Simulation summary

## amorphous InGaZnO4, O atom (bonded to 3 In and 1 Ga; 3.40 Å from the defect) at an O vacancy holding one H (charge -1; as H on metal; the missing O was bonded to 3 In and 1 Ga; nearest metals In at 1.6 Å, In at 1.8 Å, In at 2.2 Å, Zn at 3.5 Å and Ga at 3.6 Å)
DFT-r2SCAN results
remark: such values missed their lab check; a learned potential made the glass; metals trap two of the electrons, and in HSE06 such forms are almost never as stable as charge +1
electric quadrupole coupling constant C_Q of the O-17 nucleus: 1.58 MHz
asymmetry ηQ of the quadrupole coupling tensor: 0.81